| Compound | Symmetry | System | Method | Remark | Result |
|---|---|---|---|---|---|
| am-Al₂O₃ with a surface OH concentration of 7.2 per nm² | - | Ti atom (in Cl3Ti; bonded to 3 Cl, and to O of the surface) of the adsorbed product of the step O-H* + TiCl4 → O-TiCl3* + HCl, coverage 0.90 per nm² | PBEsol ΔSCF on r2SCAN+rVV10 geometries | not checked against measurements; one small patch, and a learned potential made the glass; the surface is metastable, as it has a lower form; the product may have lower forms; less sure, as electrons probably drifted into a level that the hole pulls down; less sure for a transition metal in a compound | ΔBE(Ti 2p3/2) vs. gas-phase TiCl₄ (reference Ti bonded to 4 Cl) -2.11 eV |
| bare C54-TiSi2(001) | - | C atom (in C6MoO5; bonded to Mo, and to 2 Si and 2 Ti of the surface) of reacted Mo(CO)6 (split into C6MoO5 (on Si and Ti) and O (on Si and Ti)), coverage 0.64 per nm² | PBEsol ΔSCF on r2SCAN+rVV10 geometries | its lab check passed, but had no case like this; the thin slab distorts; the surface is metastable, as it has a lower form; other products may be lower | EB(C 1s) (EF = 0, calibrated to one experimental line) 283.12 eV |
| Ta at the Ir(111)/α-quartz SiO₂(0001) coincidence interface with O-terminated SiO₂ | - | one solute atom per 0.83 nm², matched at 13:4 surface cells, rotated by 13.9°, SiO2 strained by -0.4% and -0.4% | RPBE | not checked against measurements; an idealized interface, with no sites tried inside the SiO2; the partner has distorted; may depend strongly on the coverage | E_seg at the most favorable segregation site, relative to a substitutional site in bulk Ir (negative if bound) -1.80 eV |
| the reaction CNH2* → NH2* + C* on Si/Ti-terminated Ti5Si3(0001) | - | - | RPBE//rev-vdW-DF2 | the program warned about an electronic state; a lower path, on which other bonds change too, may exist | activation energy from the adsorbed reactant 1.20 eV |
| first intermediate in the aqueous cleavage of the Si-N bond of SiF₃-NHBH₂ (a cluster model of SiBN) by acid hydrolysis with H₃O⁺ | - | 3 further explicit waters, etchant at 1 mol/L, associative path; at this point: adduct | ωB97M-V/SMD//B3LYP-D4 | - | Si(central)–N(leaving) Wiberg index 0.71; intrinsic atomic orbital (IAO) charge on the Si center 2.02 e; IAO charge on the leaving N -0.97 e; Wiberg bond order of the new Si–O bond 0.41 |
| Cr-doped wurtzite GaN with Cr on 8.33% of cation sites | - | stress-free, one quasi-random Ga44Cr4N48 cell, lowest unconstrained path found for polarization reversal in 48 formula units | PBEsol | not checked against measurements | switching barrier Eb 104.5 meV per formula unit |
| the aqueous cleavage of the Si-O bond of Si(OH)3-OSiH3 (a cluster model of SiO2) by acid hydrolysis with H3O⁺ | - | 4 further explicit waters, etchant at 1 mol/L, associative path | ωB97M-V/SMD//B3LYP-D4 | this method missed its lab check; probably too high, as the hydronium must stay beside the bond | electronic part (gas phase) of the Gibbs activation barrier at 25 °C -22.2 kJ mol⁻¹; ΔΔG‡_solv (continuum model, 25 °C) 39.2 kJ mol⁻¹; vibrational zero-point term in the activation Gibbs energy at T = 25 °C 5.8 kJ mol⁻¹; thermal contribution to the activation enthalpy (excluding zero-point energy) at 25 °C -5.6 kJ mol⁻¹; entropic contribution (−TΔS‡) to the Gibbs free energy of activation at 25 °C 65.9 kJ mol⁻¹ |
| wurtzite AlN | P63mc | B on Al's site next to Zr on Al's site, charge -1, spin 1, about Cs symmetry, nucleus: Zr with 5 N at 2.13 to 2.60 Å, part of the defect and with the most spin | HSE06 | sensitive to the k-mesh | spin density integrated over the atom's Voronoi cell 0.973 electrons; l = 0 projected spin population in the atom's PAW sphere 0.070 electrons; atomic p spin population ρp (PAW sphere) 0.009 electrons; d-orbital spin population in the atom's PAW sphere 0.580 electrons; f-projected spin magnetization within the atom's PAW sphere 0.002 electrons |
| otherwise uncovered (101̄0) surface of Al₀.₅Ga₀.₅N | - | reaction CH3* + H* → CH4(g) (recombinative desorption) at two bonded surface atoms (Ga-CH3 and N-H), 1.27 nm² cell | transition-state theory on r2SCAN+rVV10 | this method missed its lab check on barriers; one random arrangement of the alloy | log10 of k in 1/s for the activated step at a temperature of 700 °C 1.5; log10 of k in 1/s for the activated step at a temperature of 900 °C 3.5; log10 of k in 1/s for the activated step at a temperature of 1100 °C 4.9 |
| Os2Al3 | I4/mmm | free-standing 0.36 nm thick (101) film, 6 atomic layers, both faces Al-terminated and cut 0.59 Å above the next Al layer, 300 K, current along [010] | PBEsol on rescaled r2SCAN geometries | not checked against measurements | Sharvin conductance per width GSh/W at a Fermi-level offset of -0.2 eV 1.77 G₀/nm; Sharvin conductance per width GSh/W at a Fermi-level offset of -0.1 eV 2.52 G₀/nm; Sharvin conductance per width GSh/W at a Fermi-level offset of +0.1 eV 2.25 G₀/nm; Sharvin conductance per width GSh/W at a Fermi-level offset of +0.2 eV 1.51 G₀/nm |
| hydroxylated wurtzite ZnO(0001) (5.6 bridging OH/nm²) | - | C atom (in C2H6Al; bonded to 3 H and Al; C-Al 1.96 Å) of reacted AlMe3 (split into C2H6Al (on O) and CH3 (on Zn)), coverage 0.92 per nm² | PBEsol ΔSCF on r2SCAN+rVV10 geometries | not checked against measurements; the slab has an unscreened polarization field; other products may be lower | chemical shift of the carbon 1s binding energy relative to carbon bound to 3 H and Al in vapour-phase trimethylaluminium -2.96 eV |
| hafnium nitride (HfN) | Fm3̄m | in tension along [110], other stresses relaxed | RPBE | - | true axial stress σt under 1% tensile strain 3.33 GPa; true axial stress σt under 2.5% tensile strain 7.96 GPa; true axial stress σt under 5% tensile strain 14.9 GPa; true axial stress σt under 7.5% tensile strain 21.1 GPa; true axial stress σt under 10% tensile strain 26.4 GPa; true axial stress σt under 12.5% tensile strain 30.9 GPa |
| interstitial O in amorphous InGaZnO4 | - | at a site where it rests at charge 0 as a peroxide ion, with O bonded to Ga at 1.94 Å, Ga at 2.32 Å, and O bonded to Ga at 1.89 Å, Zn at 2.27 Å, Zn at 2.36 Å | r²SCAN | a learned potential made the glass; not checked against measurements, and a related check on crystals missed; one site in one model | (0/-2) transition level above the valence band 0.42 eV |
| HfSiO4 | I41/amd | F on O's site next to interstitial H, charge +1, spin 1/2, about C1 symmetry, nucleus: O with 1 Si at 1.64 Å and 2 Hf at 2.14 to 2.27 Å, 2.19 Å from the atom with the most spin | PBEsol on HSE06 geometries | this charge is never the stable one | ¹⁷O isotropic hyperfine coupling constant -23.4 MHz; ¹⁷O dipolar hyperfine coupling T (A∥ = a_iso + 2T) -7.90 MHz; spin density integrated over the atom's Voronoi cell 0.047 electrons |
| diamond cubic Si | Fd-3m | Se on Si's site next to a vacancy of Si, in its lowest form at each charge | r²SCAN | - | relaxation volume in charge state +1 with the Fermi level at the valence band maximum -9.9 Å³; relaxation volume (charge state +1, electron reservoir at the CBM) -12.7 Å³; lower bound over defect orientations of the formation energy change per unit tensile biaxial strain in the (001) plane, charge +1, Fermi level at VBM 28 meV/%; maximum dE_f/dε over defect orientations for biaxial tensile strain in the (001) plane, q = +1, EF at the VBM 170 meV/%; dE_f/dε for uniaxial stress ∥ [110] (ε > 0 in tension, q = +1, EF = E_VBM, min. over orientations) -22 meV/%; max. dE_f/dε over orientations (uniaxial stress ∥ [110], tensile ε > 0, q = +1, EF = E_VBM) 182 meV/% |
| β-Si₃N₄ (0001) facet functionalized with NH₂ at 6.0/nm² and NH at 6.0/nm² | - | C atom (in a molecule with no bond to the surface; bonded to 2 H and 2 C) of intact adsorbed (2,4-dimethylpentadienyl)(ethylcyclopentadienyl)ruthenium, coverage 0.67 per nm² | PBEsol ΔSCF on r2SCAN+rVV10 geometries | not checked against measurements | core-level C 1s binding-energy shift (relative to C bonded to 2 H and 2 C in gaseous Ru(EtCp)(dmpd)) -0.73 eV |
| amorphous In-Ga-Zn oxide (In:Ga:Zn = 2:1:3) | - | O atom (neighbours Zn at 1.91 Å (which has 4 O), Zn at 1.91 Å (4 O), Zn at 1.96 Å (4 O), Zn at 2.30 Å (5 O); 2.58 Å from the defect) at an O vacancy (charge +2; the missing O was bonded to 1 In and 2 Zn; nearest metals Zn at 2.2 Å, Zn at 2.3 Å, In at 2.4 Å, Zn at 3.1 Å and In at 3.1 Å) | LAK with a full core hole on r2SCAN geometries | such values missed their lab check; a learned potential made the glass | E_onset(with defect) − E_onset(without defect) for the same atom's O K-edge absorption -0.40 eV; defect-induced shift of the same atom's O K-edge absorption centroid -0.03 eV |
| Si₀.₅Ge₀.₅(100) (2×1), H-capped on every dimer atom, with 0.8 nm⁻² of the H exchanged for Cl | - | recoil ejection of SiCl from the surface, kick along the outward normal to the group SiCl as a whole, which has 3 Si-Ge bonds to the surface and whose Si lies 1.94 Å below the highest atom, 1.22 nm² cell at 0 K | r²SCAN | not checked against measurements | energy to remove a neutral SiCl fragment to infinity without any relaxation 5.85 eV |
| model 4 of an O vacancy near the interface of SiO₂ on polar 4H-SiC faces | - | 3.3 Å into the amorphous SiO2 from interface 1, the Si face, (0001), of 4H-SiC against SiO2, total charge 0, reaction: Si-Si + a free H atom → Si• + H-Si, or a bridge of H | RPBE | one path at one site in one model; may include a change elsewhere in the stack; a doubtful saddle; no saddle lies above both ends; not checked against measurements | transition-state energy relative to the neutral site plus a free H atom 0.14 eV |
| amorphous In-Ga oxide (In:Ga = 1:2) | - | O atom (bonded to 3 Ga; 3.86 Å from the defect) at an O vacancy (charge +2; the missing O was bonded to 1 In and 2 Ga; nearest metals In at 2.1 Å, Ga at 2.2 Å, Ga at 2.4 Å, Ga at 3.0 Å and Ga at 3.7 Å) | LAK on r2SCAN geometries | such values missed their lab check; a learned potential made the glass; includes a lasting rearrangement of the glass | ¹⁷O C_Q 5.32 MHz |
| Na on Ni's site in amorphous Ni60Nb40 | - | mean over sites | PBEsol on r2SCAN geometries | not checked against measurements; a learned potential made the glass; only 2 sites gave a value | E_sub with μ_Na and μ_Ni set to the bulk elements 3.40 eV |
| Al(CH3CH(CH2)CH3)2(N(CH3)2) adsorbed on Al-terminated D023-ZrAl3(110) | - | - | rev-vdW-DF2 | this method missed its lab check on binding energies; some starts fell apart, so it may be short-lived | ΔG of adsorption at 200 °C and a pressure of 10 Pa, harmonic adsorbate model -0.50 eV; ΔG of adsorption at 300 °C and a pressure of 10 Pa, harmonic adsorbate model -0.19 eV; ΔG of adsorption at 400 °C and a pressure of 10 Pa, harmonic adsorbate model 0.12 eV |
| monoclinic zirconium dioxide | - | complex formed by Y on the Zr site and Y on the Zr site, charge -1, spin 1/2, about C1 symmetry, nucleus: O with 2 Zr at 2.00 to 2.14 Å and 1 Y at 2.18 Å, 2.87 Å from the atom with the most spin | PBEsol on HSE06 geometries | this charge is never the stable one | ¹⁷O isotropic hyperfine coupling constant -5.28 MHz; ¹⁷O dipolar hyperfine coupling T (A∥ = a_iso + 2T) -9.58 MHz; ¹⁷O CQ -1.34 MHz; spin density integrated over the atom's Voronoi cell 0.062 electrons |
| extra Rh atom in borosilicate glass with four B to 15 Si | - | charge +2, Fermi level at mid-gap, mean over cells' lowest sites | HSE06 on r2SCAN geometries | not checked against measurements; the glass is a bond-switching model | solution energy referenced to the isolated Rh atom 1.02 eV |